At the GGA-PBEsol level, a vanadium atom occupying a Si lattice site in ZrSiO4 (#141) (1 in 8) shows a substitution energy E_sub of 2.40 eV.
At the GGA-PBEsol level, a vanadium atom occupying a Ti lattice site in Al2Ti (#141) (1 in 8) shows a substitution energy E_sub of 0.80 eV.
According to SevenNet-0 (machine-learned potential), a Zr atom occupying a Hf lattice site (Zr_Hf) (site 3 of 3) in TiHf5N6 (#187) (1 in 20) has a substitution energy E_sub of 0.25 eV.
According to r2SCAN meta-GGA, a K atom occupying a Ba lattice site (K_Ba) in Zn3MgBa2Si4 (#115) (1 in 8) has a substitution energy E_sub of 1.83 eV.
At the r2SCAN+SOC level, Mo substituting for Ti in Hf2TiInN (P4/mmm) (1 in 6) shows a substitution energy E_sub of 1.16 eV.
At the HSE06 hybrid DFT level, a Nb atom occupying a vanadium lattice site (Nb_V) in MnMoWV (#216) (1 in 8) (remark: doubtful: it includes the strain energy of another functional's geometry) shows a substitution energy E_sub of 0.19 eV.
According to r2SCAN+SOC, a Hg atom occupying a Ga lattice site (Hg_Ga) (5-fold site) in Ga6Pt4Ca (#187) (1 in 18) (remark: doubtful: it includes the strain energy of another functional's geometry) has a substitution energy E_sub of 1.31 eV.
According to HSE06 hybrid DFT, a Ga atom occupying a Hg lattice site (Ga_Hg) (site 1 of 2) in Hg2Cd3MgS6 (#8) (1 in 6) (remark: doubtful: it includes the strain energy of another functional's geometry) has a substitution energy E_sub of -0.32 eV.